Simulation summary

r2SCAN+U gives triclinic scandium vanadate (ScVO4) [P-1] a shear modulus of 38 GPa and a Young's modulus of 99 GPa.
r2SCAN+rVV10 predicts that orthorhombic Sc3Se2S [Immm] has a shear modulus of 51 GPa and a Young's modulus of 130 GPa.
r2SCAN+rVV10 gives tetragonal InCu2La2 [P4/mbm] a shear modulus of 22 GPa and a Young's modulus of 59 GPa.
r2SCAN+U predicts that Ho8Cr7MoO32 [I222] has a shear modulus of 52 GPa and a Young's modulus of 139 GPa.
r2SCAN+rVV10 gives monoclinic tin(IV) bromide (SnBr4) [P2_1/c] a shear modulus of 5 GPa and a Young's modulus of 13 GPa.
r2SCAN+rVV10 predicts that Y5SnTe5 [C2/m] has a shear modulus of 33 GPa and a Young's modulus of 82 GPa.
r2SCAN+rVV10 gives Ba3Sn2P4 [P21/c] a shear modulus of 25 GPa and a Young's modulus of 64 GPa.
DFT (LDA) predicts that diamond-cubic germanium has a shear modulus of 51 GPa and a Young's modulus of 124 GPa. As measured, it has a shear modulus of 52 GPa (diamond cubic, 300 K, square root of c44(c11-c12)/2 from single-crystal constants) and a Young's modulus of 128 GPa.
DFT-r2SCAN predicts that La3VSi6O18 [P1] has a shear modulus of 33 GPa and a Young's modulus of 86 GPa.
r2SCAN+rVV10 predicts that Ti3SiO [Cmcm] has a shear modulus of 103 GPa and a Young's modulus of 261 GPa.
DFT-r2SCAN predicts that orthorhombic GaIr2Ca2 [Immm] has a shear modulus of 43 GPa and a Young's modulus of 113 GPa.
DFT-r2SCAN predicts that hexagonal Ti6SiC4 [P6_3/mmc] has a shear modulus of 91.5 GPa and a Young's modulus of 235 GPa.